Computed values

1. VSi2 (P6222), (10-12) surface, outer planes as cut: Si2/Si/VSi/V at depths of 0.0/0.4/0.8/1.2 Å: RPBE//rev-vdW-DF2 (remark: not checked against measurements) work function 4.7 eV; vs experimental value: VSi2 (P6222): work function = 3.2 eV (298 K)